Crystal, Case, Functional, Remark, Molecular adsorption energy (negative if bound) [eV]
W(110) (clean surface), "MoO2Cl2 adsorbed on a full inhibitor layer of butanethiol (bound by BuSH → C4H9* + S* + ½ H2; 2.7 per nm²), simulation cell cross-section 1.48 nm²", r2SCAN+rVV10, "not checked against measurements; the adsorbed precursor is ionized, so this holds only at about one per cell", -0.93
amorphous SiO2 surface bearing 4.1 OH groups per nm², "tricarbonyl(1,3-cyclohexadiene)ruthenium adsorbed, simulation cell cross-section 1.45 nm²", optB88-vdW//r2SCAN+rVV10, not checked against measurements; one patch of a glass that a learned potential made; the slab has a lower form, -1.17
"amorphous Si3N4, surface groups: 4.3 NH2/nm² + 4.3 NH/nm²", "(cyclopentadienyl)tris(dimethylamido)hafnium adsorbed on a full inhibitor layer of butyltrihydroxysilane (bound by Si(nBu)(OH)3 + NH2* → SiC4H11O3* + NH3; 3.4 per nm²), less one molecule per cell,, simulation cell cross-section 1.16 nm²", ωB97M-V//r2SCAN+rVV10, not checked against measurements; one patch of a glass that a learned potential made; the reference layer relaxed to a lower form; the slab has a lower form, -1.23
Ru(0001) (clean surface), "tetrakis(dimethylamido)zirconium adsorbed, simulation cell cross-section 1.01 nm²", rev-vdW-DF2//r2SCAN+rVV10, this method missed its lab check on desorption; crowded by its periodic images, -3.35
amorphous HfO2 surface bearing 6.7 OH groups per nm², "bis(ethylcyclopentadienyl)ruthenium adsorbed on a full inhibitor layer of trimethoxy(propyl)silane (bound by Si(nPr)(OMe)3 + H* → SiC5H13O2* + CH4O; 2.5 per nm²), less one molecule per cell,, simulation cell cross-section 1.19 nm²", r2SCAN+rVV10, not checked against measurements; one patch of a glass that a learned potential made, -1.02
Mo(110) (clean surface), "(cyclopentadienyl)trimethoxohafnium adsorbed, simulation cell cross-section 1.12 nm²", r2SCAN+rVV10, -, -3.34
amorphous Al2O3 surface bearing 7.2 OH groups per nm², "Mo(CO)6 adsorbed on a full inhibitor layer of ethanethiol (bound by EtSH + OH* → C2H5S* + H2O; 4.5 per nm²), less one molecule per cell,, simulation cell cross-section 1.11 nm²", HSE06-D3(BJ)//r2SCAN+rVV10, not checked against measurements; one patch of a glass that a learned potential made; the slab has a lower form, -0.75
clean TiN(100) surface, "bis(tert-butylimido)bis(dimethylamido)molybdenum adsorbed on a full inhibitor layer of pyridine (bound by pyridine → C5H4N* + ½ H2; 4.5 per nm²), simulation cell cross-section 1.78 nm²", r2SCAN+rVV10, not checked against measurements, -0.71